Calculated properties

| compound | case | method | remark | ⁶⁷Zn quadrupolar coupling constant C_Q [MHz] | asymmetry η_Q of the quadrupole coupling tensor |
|---|---|---|---|---|---|
| low-density amorphous structure of InGaZnO₄ at 5.24 grams per cubic centimetre | Zn atom (bonded to 5 O at 1.96 to 2.16 Å), defect-free, quenched sample 2 | r2SCAN meta-GGA | such values missed their lab check; a learned potential made the glass | 12.2 | 0.69 |